Calculated properties

InGaAl2Sb4 (space group Pmm2); rev-vdW-DF2 (remark: doubtful: it includes the strain energy of another functional's geometry); heat of formation -0.14 eV atom⁻¹